## a-InGaZnO4 at a low density of 5.24 g/cm³, In atom (bonded to 6 O; 3.09 Å from the defect) at interstitial H (charge +1; as a hydroxyl; nearest metals Ga at 2.5 Å, Zn at 2.5 Å, Zn at 2.9 Å, In at 3.1 Å and In at 3.4 Å)
LAK on r2SCAN geometries results
remark: such values missed their lab check, which had only other elements; a learned potential made the glass; the sign means little, as η is near 1
quadrupole coupling constant C_Q of ¹¹⁵In: -171 MHz